Simulation summary

a 2-atom Cu cluster on Si(110), with one H on each top Si atom, lowest heaped or upright form
functional: r2SCAN+rVV10
shortest Cu-Cu distance within the cluster: 2.21 Å
shortest distance to a surface H atom: 1.64 Å
net Hirshfeld spin moment on the cluster: 0.0 μB
adhesion energy against the free cluster frozen in this shape (positive if bound): 1.48 eV

the gas-phase dissociative ionization e⁻ + CF2Cl2 → CFCl2 + F⁺ + 2 e⁻
functional: PBE0-D3(BJ)//ωB97X-D3(BJ)
thermochemical threshold energy at 0 K: 22.16 eV

bare Cu2O(111), surface O atom (bonded to 3 Cu; level with the surface's top heavy atom; one of 4 alike)
functional: r2SCAN ΔSCF on r2SCAN+rVV10 geometries
remark: its lab check passed, but had no case like this; another termination may be more stable; the surface is metastable, as it has a lower form
core-level O 1s binding energy (from the vacuum level, calibrated to one measured line): 535.11 eV
core-level O 1s binding-energy shift (relative to the substrate's own line): -0.62 eV
initial-state part of the O 1s shift (relative to the substrate's own line): -0.70 eV
final-state (screening) part of the O 1s shift (relative to the substrate's own line): 0.08 eV

gaseous CHF2CF2CH2F⁻, doublet, in loosely held pieces, anion of: 1,1,2,2,3-pentafluoropropane
functional: ωB97X-D3(BJ)
remark: the ion is at best metastable
zero-point energy: 1.608 eV

amorphous Ga-Zn-O with Ga:Zn = 1:2, O atom (bonded to 1 Ga and 3 Zn; 3.70 Å from the defect) at an O vacancy (charge +2; the missing O was bonded to 1 Ga and 2 Zn; nearest metals Zn at 2.1 Å, Ga at 2.5 Å, Zn at 2.5 Å, Ga at 2.6 Å and Ga at 3.7 Å)
functional: HSE06 on r2SCAN geometries
remark: such values missed their lab check; a learned potential made the glass; the sign means little, as η is near 1
quadrupole coupling C_Q of ¹⁷O: -2.19 MHz

gas-phase dissociation ZnCl(OEt) → ZnCl + OEt
functional: ωB97M-V//ωB97X-D3(BJ)
remark: not checked against measurements; a structure keeps a stray imaginary mode
bond dissociation energy at 0 K: 3.45 eV

4H-SiC, Ge<sub>i</sub>, at the global minimum of its migration energy profile
functional: HSE06
remark: a rival form or path lies close; not checked against measurements
lowest principal value of the elastic dipole (positive if it expands the crystal) (charge +2, Fermi level at the valence band top): 19.9 eV
middle principal value of the elastic dipole (positive if it expands the crystal) (charge +2, Fermi level at the valence band top): 20.3 eV
highest principal value of the elastic dipole (positive if it expands the crystal) (charge +2, Fermi level at the valence band top): 22.2 eV

Si–N bond cleavage in SiH<sub>2</sub>(NH<sub>2</sub>)-NHSiH<sub>3</sub> (a cluster model of H-rich nitride or polysilazane) by OH⁻ in aqueous solution, 3 extra explicit H2O, [etchant] = 1 M, associative alternative to the lowest pathway found
functional: LC-ωPBE-D3(BJ)/SMD//B3LYP-D4
remark: this method missed its lab check; ωB97M-V's Si-N barriers are far below those from measured etch rates
Gibbs energy barrier at 25 °C (largest rise from the reactants or any minimum reached first): 54.4 kJ/mol

amorphous SiO<sub>2</sub> slab bearing 4.1 OH per square nanometer of surface, band of the Si-C stretch of CH2 bonded to C and Si (mixed with the skeletal bend at Si bonded to C, two Cl and O; one mode per cell) at the reacting site after the step O-H* + Si(nPr)Cl3 → O-Si(nPr)Cl2* + HCl, simulation cell of 1.5 nm²
functional: PBEsol
remark: such values missed their lab check in r2SCAN+rVV10; one small patch, and a learned potential made the glass; the product may have lower forms
harmonic wavenumber: 760 cm-1

an O vacancy with added NH near the interface of amorphous HfO2 on amorphous In2O3, 0.0 Å into the amorphous HfO2 from interface 1
functional: r2SCAN
remark: one site in one model; a lower structure may be missing; the passivant doesn't stay bonded at the defect; includes a wider rearrangement of the stack; its depth differs with its charge; not checked against measurements
binding energy (positive if bound) relative to a free NH radical (Fermi level at the VBM of amorphous In2O3): 3.71 eV
binding energy (positive if bound) relative to a free NH radical (Fermi level at mid-gap of amorphous In2O3): 2.72 eV

single gas-phase pair of neutral Ar and Ge atoms, lowest potential curve found, separated-atom asymptote set to zero
functional: scalar-relativistic PBE0
remark: not checked against measurements
interaction energy (1.1 Å apart): 67.44 eV
interaction energy (1.2 Å apart): 45.23 eV
interaction energy (1.3 Å apart): 30.24 eV
interaction energy (1.4 Å apart): 20.23 eV
interaction energy (1.5 Å apart): 13.57 eV
interaction energy (1.6 Å apart): 9.136 eV

P42/nmc-phase Hf<sub>0.5</sub>Zr<sub>0.5</sub>O<sub>2</sub> whose cation sites are 6.25% Ga and whose O sites are 1.56% vacant, the vacancies compensating the dopant, 0% biaxial strain relative to the polar phase's (001) plane, lowest-energy orientation for this phase, one Hf<sub>15</sub>Zr<sub>15</sub>Ga<sub>2</sub>O<sub>63</sub> SQS cell
functional: PBEsol
remark: not checked against measurements; the tetragonal cell is distorted, and is tetragonal only on average
shortest edge of the pseudocubic cell: 5.023 Å
middle edge of the pseudocubic cell: 5.058 Å
longest edge of the pseudocubic cell: 5.235 Å

layered hexagonal AlN doped with 83.3 cat% Ga, held flat, zero pressure, one Ga<sub>40</sub>Al<sub>8</sub>N<sub>48</sub> SQS
functional: r2SCAN+rVV10
effective coordination number of Ga: 3.6
mean bond length of Ga: 1.941 Å
effective coordination number of Al: 4.1
mean bond length of Al: 1.932 Å
effective coordination number of N: 3.7
mean bond length of N: 1.940 Å

one Ar atom on free-standing monolayer h-BN with a triangular nine-atom hole (six B and three N) whose 9 rim atoms each carry one H
functional: transition-state theory on rev-vdW-DF2 on r2SCAN+rVV10 geometries
remark: not checked against measurements; rough, by a factor of ten or more; no tunnelling
log10 of the rate of crossing the barrier through the sheet in s⁻¹ (per opening, from the gas at 1 bar, 25 °C): 5.0
log10 of the rate of crossing the barrier through the sheet in s⁻¹ (per opening, from the gas at 1 bar, 400 °C): 5.9

amorphous phase of In-Ga-Zn-O with 1:1:4 cation stoichiometry, Zn atom (bonded to 4 O at 1.93 to 2.01 Å) (the higher in coupling of 2 such), defect-free, melt-quenched sample 1
functional: r2SCAN
remark: such values missed their lab check; a learned potential made the glass
quadrupole coupling C_Q of ⁶⁷Zn: 16.6 MHz
field-gradient asymmetry η: 0.85

tetragonal (P42/nmc) ZrO2 with Al on 6.25% of the cation sites, Ge on 3.12% of the cation sites and compensating vacancies on 1.56% of the O sites, stress-free, one quasi-random Zr29Al2GeO63 cell
functional: r2SCAN+rVV10
remark: not checked against measurements; the tetragonal cell is distorted, and is tetragonal only on average
mean optical permittivity: 4.92